We ran optB88-vdW on rev-vdW-DF2 geometries on an ordered monolayer of the phosphonic acid C4H11O3P (R-PO(OH)2 → RPO3* + H2, R = butyl) on pristine Al(111) (4.15 molecules per nm², 2 per cell) (remark: not checked against measurements; noisy by about 0.05 eV) and found that its work function Φ of the uncoated substrate is 4.21 eV.
When antisite disorder in PtAl in P213 (long-range order parameter 0.00, where 1 is ordered and 0 random) is calculated with DFT (PBEsol) (remark: the lattice partly rebuilt itself on relaxing; a cell changed shape, which a film might not allow; not fully relaxed), the Fermi-level DOS per atom is 0.32 states/(eV atom) and the per-atom energy increase over the pristine crystal is 0.270 eV atom⁻¹.
When C2 on CHC-precovered Rh(211) (3.7 CHC/nm²) (1.07 nm² cell) is calculated with rev-vdW-DF2, the q_ads (Bader) is -0.63 e, the Δφ on adsorption is 0.17 eV and the wavenumber of the stiffest harmonic adsorbate mode is 1284 1/cm.
We ran DFT (r2SCAN) on an O atom (bonded to 3 Ga; 3.42 Å from the defect) at interstitial H (charge -1; as a hydroxyl; nearest metals Zn at 2.4 Å, In at 2.5 Å, In at 2.5 Å, Ga at 2.7 Å and Ga at 2.7 Å) in amorphous In-Ga-Zn oxide (In:Ga:Zn = 2:3:1) (remark: such values missed their lab check; a learned potential made the glass; metals trap two of the electrons, and in HSE06 such forms are almost never as stable as charge +1) and found that its electric quadrupole coupling constant C_Q of the O-17 nucleus is 6.23 MHz and its ηQ is 0.26.
We ran r2SCAN-D4//ωB97X-D3(BJ) on the formation of Ta((CH3)3CNH)(N(CH3)2)3(SiH3) from Ta((CH3)3CN)(N(CH3)2)3 and SiH4 in the gas phase (remark: not checked against measurements) and found that its ΔHr(T = 298 K) is 15.4 kJ/mol.
When the aqueous cleavage of the Si-N bond of SiCl(OH)2-NHSiH3 (a cluster model of nitride with leftover Cl) by F⁻ with NH4⁺ (3 further explicit waters, etchant at 1 mol/L, its parts already together, associative path) is calculated with ωB97M-V/SMD//B3LYP-D4 (remark: this method missed its lab check; the change with temperature is unreliable; ωB97M-V's Si-N barriers are far below those from measured etch rates), the activation free energy at 80 °C (largest rise from the reactants or any earlier minimum) is 68.5 kJ/mol and the log10 of the Eyring rate constant per bond (s⁻¹) at 80 °C and 1 M preassociated etchant is 2.7.
When F adsorbed on clean Pd(111), coverage 5.1 nm⁻² (0.79 nm² cell) is calculated with r2SCAN+rVV10 (remark: its electronic state is in doubt; r2SCAN+rVV10's magnetism here may be an artefact), the mean Bader charge before modification of surface Pd bonded to 1 F of the added atoms is -0.04 e, the ⟨q_Bader⟩ after modification, surface Pd coordinated by 1 added F is 0.19 e, the mean Pd–Pd back-bond length before modification, for back bonds that stay intact, surface Pd bonded to 1 of the added F is 2.754 Å and the mean bond distance from surface Pd carrying 1 added F to its back-bonded Pd neighbors, intact bonds, after modification is 2.746 Å.
When an O atom (bonded to 1 In and 2 Zn; to 1 In and 3 Zn without the defect; 2.97 Å from the defect) at interstitial H (charge -1; as H on metal; nearest metals Zn at 1.6 Å, Zn at 1.7 Å, Zn at 2.0 Å, Zn at 2.6 Å and Zn at 3.4 Å) in indium zinc oxide (amorphous, 1 In per 3 Zn) is calculated with DFT (r2SCAN) (remark: not checked against measurements; a learned potential made the glass; usually not the lowest form at this charge; without the cell's charged background, about 0.2 eV higher per unit of positive charge; with the core hole its sign may differ), the O 1s binding energy shift without final-state effects, relative to the O average in the defect-free film is -0.28 eV and the O 1s BE shift (initial state only, same atom, defective minus pristine) is -0.01 eV.